* Mn4Co8ZnIn3 (#221): PBEsol mean density of states in a window of roughly ±0.4 eV centred on EF 1.025 states/eV per atom, DOS spin polarization near EF 24.17 %, largest local magnetic moment (spin contribution) 3.145 μ_B, magnetocrystalline anisotropy energy (positive for an easy axis) 0.000 meV/atom, magnetocrystalline anisotropy energy density (positive for an easy axis) 0.000 MJ/m³, local orbital moment on the most magnetic species 0.021 μ_B
* RbTl2F7 (Cmmm): PET-MAD-S 1.6 (machine-learned potential) Hill-averaged shear modulus GH 22.53 GPa, polycrystalline Young's modulus (Hill) 59.94 GPa, Poisson's ratio νH in the Hill approximation 0.330, polycrystalline P-wave velocity 3.794 km/s, S-wave velocity of the polycrystalline material 1.910 km/s, Debye characteristic temperature from elastic data 248.7 K
* dicalcium manganate, thin film exposing the (010) face, ≈14-Å-thick layer with the outermost Ca substituted by Pb, indices in the ordered crystal's lattice basis: PBEsol EA 3.71 eV
* Sr3MgP (#221), neutral magnesium on the strontium site, supercell size: 40 atoms: HISS mean density of states in a window of roughly ±0.4 eV centred on EF 0.671 states/eV per atom
* CsPO2H2 (#62), antimony on the phosphorus site, sublattice concentration 1/8: SG4 ΔE_sub 4.18 eV
* Hf6C3N2O (#12): r²SCAN+rVV10 average volume per atom 12.0 Å^3/atom
* (0 1 0)-oriented In4AsSb3 surface (#12), slab thickness = 6.2 Å: PET-OMat-S (machine-learned potential) surface energy γ 0.36 J/m^2
* Fe8Co7Ni (Fmmm), Ir substituting for Co (site 1 of 4), 1 in 14: r²SCAN+rVV10 mean density of states in a window of roughly ±0.4 eV centred on EF 0.598 states/eV per atom, DOS spin polarization near EF -55.10 %, total magnetic moment per cell 74.93 μ_B, largest local magnetic moment (spin contribution) 3.135 μ_B
* V2CGe (P63/mmc), (11-20) surface, 7.4 Å film: HSEsol (remark: doubtful: it includes the strain energy of another functional's geometry) surface energy γ 2.85 J/m^2
* LiZn2AlO4 (#121): r²SCANh calculated largest spacing between adjacent energy levels near the Fermi level 4.019 eV, calculated gap between the highest occupied and lowest unoccupied levels 4.019 eV
* PbHg3Se4 (#31): SevenNet-0+D3(BJ) (machine-learned potential) average volume per atom 31.7 Å^3/atom
* beta-Nb2C (P-31m), (11-20) surface, 10.8 Å film: r2SCAN mean density of states in a window of roughly ±0.2 eV centred on EF 0.601 states/eV per atom
* Sr4PtPd5P6 (#71), neutral strontium self-interstitial, supercell size: 32 atoms: HSE06 mean density of states in a window of roughly ±0.4 eV centred on EF 0.238 states/eV per atom
* (10-10)-oriented Hf6AlAs2 surface (#189), slab thickness = 6.3 Å: HSE06 electron work function 3.78 eV
* (0001)-oriented AuAl surface (#193), slab thickness = 4.8 Å: vdW-DF2 calculated energy band gap 0.00 eV; vs measured: bulk AuAl (phase not stated): band gap 0 eV (metallic, no gap)
* Sn4GeS5Se5 (#8), free-standing 2D crystal, layer count 2: PBEsol+D3(BJ) (remark: doubtful) IP 6.19 eV
* HfTa2Nb2, thin film exposing the (0001) face, ≈10-Å-thick layer with the outermost Ta substituted by Ti, indices in the ordered crystal's lattice basis: r2SCAN mean density of states in a window of roughly ±0.2 eV centred on EF 1.199 states/eV per atom, DOS spin polarization near EF 10.75 %, largest local magnetic moment (spin contribution) 1.343 μ_B
* Y3Au2Al3 (P31m), Ni substituting for Au, 1 in 6: HSE12s mean density of states in a window of roughly ±0.4 eV centred on EF 0.512 states/eV per atom
* SrLa2Cu6, thin film exposing the (10-10) face, approximately 13 Å in thickness, {11-20}-oriented in the parent hexagonal frame, silver in place of the outermost copper: PBEsol mean density of states in a window of roughly ±0.2 eV centred on EF 0.738 states/eV per atom
* Cs3IrO4 (#139), nitrogen on the oxygen site, sublattice concentration 1/16: HSE06 (remark: doubtful) ΔE_sub 3.23 eV
* HfW3N2 (#99): r2SCAN unit-cell parameter a 3.105 Å, cell length c 7.822 Å
* Ag2Cu2Al3 (#160), neutral aluminum vacancy (next to 6 Al and 6 Cu), vs. pure elements, 28 atoms/cell: PET-OMat-S (machine-learned potential) formation enthalpy 1.48 eV
* Tl2SeCl2Br4 (#87): r2SCAN calculated energy band gap 1.93 eV
* La5Sn2O12 (C2/m), neutral O vacancy (site 1 of 4), 38-atom cell: PBEsol avg. 1NN radial relaxation around the defect (+ outward, − inward) 0.220 Å, maximum host-atom displacement 0.232 Å
* LaRuCoB2 (#119): MACE-MPA-0 (machine-learned potential) bulk modulus 98 GPa
* CuAu-type copper indium sulfide, manganese on the copper site, sublattice concentration 1/8: PBEsol+DMFT max. long-lived d moment (PM state) 4.761 μ_B, maximum equal-time d-shell moment 4.788 μ_B
* Zr5MoRh4 (P4/mmm), (101) surface, 12.9 Å film: r2SCAN average nearest-neighbor distance 2.716 Å, film thickness measured between the outermost atomic centers 12.12 Å, closest atom–atom distance 2.610 Å
* (1 1 0)-oriented NbRuCu surface (#107), slab thickness = 6.8 Å: HSE06 mean density of states in a window of roughly ±0.2 eV centred on EF 0.491 states/eV per atom
* Sc8As3SeS4 (R-3m), Sn substituting for As, 1 in 6: r²SCAN+SOC mean density of states in a window of roughly ±0.4 eV centred on EF 0.411 states/eV per atom
* (1 1 0)-oriented Rb3CrH6 surface (#225), slab thickness = 9.3 Å: r2SCAN EA 1.55 eV
* CuO2Br (R-3m), (11-20) surface, 6.3 Å film: HISS (remark: doubtful) IP 6.74 eV
* (1 0 0)-oriented ScZr2Ni2 surface (#127), slab thickness = 3.6 Å: LDA electron work function 3.65 eV